Computed values

monoclinic W$_3$Hf$_2$Si$_{10}$ (space group #12)
functional: r2SCAN
mean distance from the Hf site to its 10 nearest neighbours: 2.714 Å

monoclinic ordered Ti$_{0.5}$Hf$_{0.5}$GeSi (space group #5)
functional: PBE
mean distance from the Hf site to its 10 nearest neighbours: 2.807 Å

monoclinic HfWSi$_4$ (space group #12)
functional: PBE
mean distance from the Hf site to its 10 nearest neighbours: 2.769 Å